Calculated properties

Crystal & System & Theory & Remark & Result \\
\hline
bare Si(100), with buckled dimers (p(2×2)) & etch step (*Si)2(*SiCl)SiCl → (*Si)2SiCl2 + *Si (Cl moving from its neighbour; once the site has reacted with 1 Cl2), 1.18 nm² cell & r²SCAN+rVV10 & the product is barely a minimum & zero-point correction to the reaction energy -0.03 eV \\
bare (110) surface of rutile TiO2 & etch step *Ti + *OH + HBr(g) → *Ti-Br + H2O(g) (HBr turning OH into H2O; once the site has reacted with 1 HBr), periodic surface cell, 1.15 nm² in area & r²SCAN+rVV10 & sensitive to the slab's thickness & zero-point correction to the reaction energy (from the separated reactants to the separated products) 0.08 eV \\
Mo(110) bearing 0.9 terrace Cl per nm² & etch step *MoCl + *Cl → MoCl2(g) (the Mo is an adatom, and takes Cl from the terrace), periodic surface cell, 1.12 nm² in area & r²SCAN+rVV10 & the initial surface has a lower form; the open-shell product is less sure & zero-point correction to the reaction energy (to the separated products) -0.04 eV \\
H-passivated Si(001)-2×1, except at the reaction site, with a single P atom in the closest non-bonded top-layer site of the same type & reaction Cl* + H* → HCl(g) (recombinative desorption) at the two atoms of one dimer (Si-Cl and Si-H), no H bonded to P, surface unit cell of 2.36 nm² & r²SCAN+rVV10 & a bare dimer is flat rather than buckled in some state & zero-point correction to the reaction energy (to the separated products) -0.08 eV \\
bare monoclinic HfO2(001) & etch step ClF3(g) → ClF (near the surface, with no covalent bond to it) + F (on 1 Hf and 1 O) + F (on 2 Hf) (ClF3 breaking its Cl-F bond), 1.06 nm² cell & r²SCAN+rVV10 & the surface is metastable, as it has a lower form & zero-point correction to the reaction energy (from the separated reactants to the product) -0.01 eV \\
otherwise clean Si(001)-(2×1) with a Ge top layer & reaction GeH3* → GeH2* + H* (decomposition of an adsorbed fragment; the group's H moves to a surface Ge atom that is three or more bonds from its site, and its Ge atom bonds to a surface Ge atom that is two bonds from its site) at the two atoms of one dimer (Ge-GeH3 and Ge-H), slab model with a 2.36 nm² lateral cell & r²SCAN+rVV10 & a state with two lone dangling bonds may have a lower, spin-polarized form & zero-point correction to the reaction energy 0.00 eV \\
stepped 4H-SiC(000-1) surface with bilayer steps, H-terminated except at the reaction site & reaction BH3(g) → BH2* + H* (dissociative adsorption; BH2 goes to the C atom and H to the Si atom) at an atom of a step's edge and the lower terrace's nearest (bare Si and bare C), slab model with a 2.62 nm² lateral cell & r²SCAN+rVV10 & - & zero-point correction to the reaction energy (from the separated reactants to the product) 0.16 eV \\
bare W(110) surface & etch step CCl4(g) → CCl (on 3 W) + 3 Cl (each on 3 W) (CCl4 breaking its C-Cl bond), periodic surface cell, 1.13 nm² in area & r²SCAN+rVV10 & - & zero-point correction to the reaction energy (from the separated reactants to the product) -0.01 eV \\
α-AlF3(01-12) at its fivefold-coordinated site & ligand transfer F* + Sn(acac)2 → acac* + SnF(acac), which hands acac to a top Al atom (originally bonded to 5 F), periodic surface cell, 1.92 nm² in area & r²SCAN+rVV10 & - & zero-point correction to the reaction energy (from the separated reactants to the separated products) 0.01 eV \\
hydroxylated α-Al2O3(0001), with 15.3 bridging OH per nm² & reaction O-H* + Zr(NEtMe)4 → O-Zr(NEtMe)3* + HNEtMe (first ligand exchange), 1.37 nm² cell & r²SCAN+rVV10 & other bonds change too & zero-point correction to the reaction energy (from the separated reactants to the separated products) 0.00 eV \\
non-crystalline Ta3N5 & reaction Ta-N + H2O → Ta-OH + H-N of one molecule with one Ta-N bond, for one representative 2.17 Å Ta–N bond, attacked Ta coordinated by 7 N, leaving N by 3 Ta, at 98° and 100° to the breaking bond & r²SCAN+rVV10 & a learned potential made the glass; other bonds change too; the molecule falls apart with no barrier; the attacked bond doesn't fully break & zero-point correction to the reaction energy (from the free gas and the empty glass) 0.09 eV \\
clean InP(110) & reaction CBr4(g) → CBr3* + Br* (dissociative adsorption; CBr3 goes to the P atom and Br to the In atom) at two top atoms that surface each other across a trough (bare In and bare P), 1.47 nm² cell & r²SCAN+rVV10 & other bonds change too & zero-point correction to the reaction energy (from the separated reactants to the product) 0.00 eV \\
amorphous Si2N2O with 1.7 NH2, 3.4 OH and 3.4 NH per nm² & etch step (*O)SiF3 + HF(g) → *OH + SiF4(g) (HF breaking the last Si-O back bond; once the site has reacted with 2 HF; the site also has a dative bond to *NH2), at the Si that starts bonded to F at 1.64, F at 1.64, F at 1.67, N at 1.75 and O at 1.77 Å, whose 1.77 Å bond breaks, 1.18 nm² cell & r²SCAN+rVV10 & its edge-sharing tetrahedra may be unusually reactive; one patch of a glass that a learned potential made; one site of one small amorphous model; other bonds change too; the reference surface relaxed to a lower form; the surface is metastable, as it has a lower form & zero-point correction to the reaction energy (from the separated reactants to the separated products) 0.02 eV \\
Cu(111) bearing 1.1 terrace F per nm² & etch step *CuF + *F → CuF2(g) (the Cu is an adatom, and takes F from the terrace), periodic surface cell, 0.88 nm² in area & r²SCAN+rVV10 & the open-shell product is less sure & zero-point correction to the reaction energy (to the separated products) -0.01 eV \\
bare β-Si3N4(0001) & reaction ZnEt2 → ZnEt* + Et* (dissociative adsorption), 1.50 nm² cell & r²SCAN+rVV10 & - & zero-point correction to the reaction energy (from the separated reactants to the product) 0.08 eV \\
non-crystalline AlN & reaction Al-N + HBr → Al-Br + H-N of one molecule with one Al-N bond, single site chosen for a low-energy TS and product: bond length 1.84 Å, Al under attack bound to 4 N, departing N bound to 3 Al with angles of 104° and 120° to that bond & r²SCAN+rVV10 & a learned potential made the glass; other bonds change too; the molecule falls apart with no barrier; the attacked bond doesn't fully break & zero-point correction to the reaction energy (from the free gas and the empty glass) 0.18 eV \\
bare In0.5Ga0.5As(110) & etch step *InCl2 + Cl2(g) → *InCl2-Cl + Cl (on 1 As and 1 In) (Cl2 splitting its Cl-Cl bond; once the site has reacted with 2 Cl2), 1.46 nm² cell & r²SCAN+rVV10 & a surface atom is also pulled from its site; the alloy is an ordered stand-in; the reacting atom has left the lattice & zero-point correction to the reaction energy (from the separated reactants to the product) 0.01 eV \\
amorphous Ta2O5 with 4.7 OH per nm² & reaction O-H* + HfCl4 → O-HfCl3* + HCl (first ligand exchange), 1.27 nm² cell & r²SCAN+rVV10 & one patch of a glass that a learned potential made; other bonds change too & zero-point correction to the reaction energy (from the separated reactants to the separated products) -0.12 eV \\
bare Ru(10-10) surface & etch step O3(g) → O (on 2 Ru) + O2 (on 2 Ru) (O3 breaking its O-O bond), periodic surface cell, 0.92 nm² in area & r²SCAN+rVV10 & r2SCAN+rVV10's magnetism here may be an artefact & zero-point correction to the reaction energy (from the separated reactants to the product) 0.03 eV \\
low-cristobalite SiO2(101) with 4.9 single silanol groups per square nanometre & reaction O-Hf(C5H5)(NMe2)2* + NH3 → O-Hf(C5H5)(NH2)(NMe2)* + HNMe2 (co-reactant's ligand exchange; following O-H* + HfCp(NMe2)3 → O-Hf(C5H5)(NMe2)2* + HNMe2; the grafted Hf is bonded to one O of the surface), slab model with a 1.63 nm² lateral cell & r²SCAN+rVV10 & other bonds change too & zero-point correction to the reaction energy (from the separated reactants to the separated products) 0.03 eV \\
fluorinated (111) surface of bixbyite Y2O3 bearing 3.1 bridging fluorine atoms per square nanometer & etch step HBr(g) → Br (on 3 Y) + H (on 1 O) (HBr splitting its H-Br bond, starting over Y and O), simulation box with 1.94 nm² in-plane area & r²SCAN+rVV10 & - & zero-point correction to the reaction energy (from the separated reactants to the product) 0.15 eV \\
Rh(111) bearing 1.0 terrace Br per nm² & etch step *RhBr2 + *Br → RhBr3(g) (the Rh is an adatom, and takes Br from the terrace), periodic surface cell, 0.99 nm² in area & r²SCAN+rVV10 & r2SCAN+rVV10's magnetism here may be an artefact; the open-shell product is less sure & zero-point correction to the reaction energy (to the separated products) -0.03 eV \\
bare (100)-oriented MgO substrate & etch step Br2(g) → Br (on 1 Mg) + Br (on 1 O) (Br2 breaking its Br-Br bond), simulation box with 1.41 nm² in-plane area & r²SCAN+rVV10 & the product is barely a minimum & zero-point correction to the reaction energy (from the separated reactants to the product) 0.01 eV \\